DFT results

Crystal & Symmetry & Case & Theory & Remark & Result \\
\hline
In3GaP4 & P-43m & electrons & HSE06 + SOC & - & thermopower at 600 K for a doping level of 1e+18 cm⁻³ -301 μV/K; thermopower at 600 K for a doping level of 1e+19 cm⁻³ -139 μV/K; thermopower at 600 K for a doping level of 1e+20 cm⁻³ -71 μV/K \\
kesterite-type Cu2ZnGeSe4 & - & hole transport & r²SCAN + SOC & The undoped crystal's own electrons and holes change the coefficient by 10 μV/K or more up to 10¹⁹ per cm³ at 600 K and up to 10²⁰ at 900 K, and the second set's often at heavier doping and lower temperature too. Those values, of which some even have their sign reversed, hang on the gap, and on giving electrons and holes the same relaxation time. r2SCAN usually makes a gap too narrow. HSE06 gives these bands a gap of 0.99 eV & thermopower at 600 K for a doping level of 1e+18 cm⁻³ -43 μV/K; thermopower at 600 K for a doping level of 1e+19 cm⁻³ 398 μV/K; thermopower at 600 K for a doping level of 1e+20 cm⁻³ 257 μV/K; thermopower at 600 K for a doping level of 1e+21 cm⁻³ 116 μV/K \\
TbCl2F & C2/c & hole transport & r²SCAN + SOC & - & thermopower at 600 K for a doping level of 1e+18 cm⁻³ 781 μV/K; thermopower at 600 K for a doping level of 1e+19 cm⁻³ 582 μV/K; thermopower at 600 K for a doping level of 1e+20 cm⁻³ 385 μV/K; thermopower at 600 K for a doping level of 1e+21 cm⁻³ 191 μV/K \\
YHfSbO6 & P-31c & hole transport & r²SCAN + SOC & The holes are so heavy that they may hop rather than move in bands, which the calculation assumes & thermopower at 600 K for a doping level of 1e+18 cm⁻³ 872 μV/K; thermopower at 600 K for a doping level of 1e+19 cm⁻³ 674 μV/K; thermopower at 600 K for a doping level of 1e+20 cm⁻³ 475 μV/K; thermopower at 600 K for a doping level of 1e+21 cm⁻³ 276 μV/K \\
triclinic La2W2O9 & - & hole transport & HSE06 + SOC & - & thermopower at 600 K for a doping level of 1e+18 cm⁻³ 720 μV/K; thermopower at 600 K for a doping level of 1e+19 cm⁻³ 522 μV/K; thermopower at 600 K for a doping level of 1e+20 cm⁻³ 324 μV/K; thermopower at 600 K for a doping level of 1e+21 cm⁻³ 128 μV/K \\
hexagonal GaTe & - & hole transport & r²SCAN + SOC & The undoped crystal's own electrons and holes change the coefficient by 10 μV/K or more up to 10¹⁸ per cm³ at 600 K and up to 10¹⁹ at 900 K, and the second set's often at heavier doping and lower temperature too. Those values hang on the gap, and on giving electrons and holes the same relaxation time. r2SCAN usually makes a gap too narrow. HSE06 gives these bands a gap of 0.78 eV & thermopower at 600 K for a doping level of 1e+18 cm⁻³ 348 μV/K; thermopower at 600 K for a doping level of 1e+19 cm⁻³ 260 μV/K; thermopower at 600 K for a doping level of 1e+20 cm⁻³ 102 μV/K \\
rubidium potassium bismuth fluoride Rb2KBiF6 & Fm-3m & free carriers (electrons) & HSE06 + SOC & The electrons are so heavy that they may hop rather than move in bands, which the calculation assumes & thermopower at 600 K for a doping level of 1e+18 cm⁻³ -793 μV/K; thermopower at 600 K for a doping level of 1e+19 cm⁻³ -595 μV/K; thermopower at 600 K for a doping level of 1e+20 cm⁻³ -396 μV/K; thermopower at 600 K for a doping level of 1e+21 cm⁻³ -190 μV/K \\
magnesium cadmium telluride MgCd4Te5 & R3m & hole transport & r²SCAN + SOC & - & thermopower at 600 K for a doping level of 1e+18 cm⁻³ 540 μV/K; thermopower at 600 K for a doping level of 1e+19 cm⁻³ 344 μV/K; thermopower at 600 K for a doping level of 1e+20 cm⁻³ 168 μV/K; thermopower at 600 K for a doping level of 1e+21 cm⁻³ 63 μV/K \\
barium telluride BaTe & Pm-3m & free carriers (electrons) & r²SCAN + SOC & The undoped crystal's own electrons and holes change the coefficient by 10 μV/K or more up to 10¹⁸ per cm³ at 900 K, and the second set's often at heavier doping and lower temperature too. Those values hang on the gap, and on giving electrons and holes the same relaxation time. r2SCAN usually makes a gap too narrow. HSE06 gives these bands a gap of 1.42 eV & thermopower at 600 K for a doping level of 1e+18 cm⁻³ -547 μV/K; thermopower at 600 K for a doping level of 1e+19 cm⁻³ -350 μV/K; thermopower at 600 K for a doping level of 1e+20 cm⁻³ -168 μV/K; thermopower at 600 K for a doping level of 1e+21 cm⁻³ -68 μV/K \\
La2CuSbS5 & Ima2 & holes & r²SCAN + SOC & - & thermopower at 600 K for a doping level of 1e+18 cm⁻³ 768 μV/K; thermopower at 600 K for a doping level of 1e+19 cm⁻³ 569 μV/K; thermopower at 600 K for a doping level of 1e+20 cm⁻³ 371 μV/K; thermopower at 600 K for a doping level of 1e+21 cm⁻³ 176 μV/K \\
Mg2OSe & Pmmn & hole transport & r²SCAN + SOC & - & thermopower at 600 K for a doping level of 1e+18 cm⁻³ 672 μV/K; thermopower at 600 K for a doping level of 1e+19 cm⁻³ 474 μV/K; thermopower at 600 K for a doping level of 1e+20 cm⁻³ 275 μV/K; thermopower at 600 K for a doping level of 1e+21 cm⁻³ 79 μV/K \\
As2S3 & C2/m & free carriers (electrons) & r²SCAN + SOC & The undoped crystal's own electrons and holes change the coefficient by 10 μV/K or more up to 10¹⁸ per cm³ at 900 K, and the second set's often at heavier doping and lower temperature too. Those values hang on the gap, and on giving electrons and holes the same relaxation time. r2SCAN usually makes a gap too narrow. HSE06 gives these bands a gap of 1.42 eV & thermopower at 600 K for a doping level of 1e+18 cm⁻³ -637 μV/K; thermopower at 600 K for a doping level of 1e+19 cm⁻³ -439 μV/K; thermopower at 600 K for a doping level of 1e+20 cm⁻³ -243 μV/K; thermopower at 600 K for a doping level of 1e+21 cm⁻³ -57 μV/K \\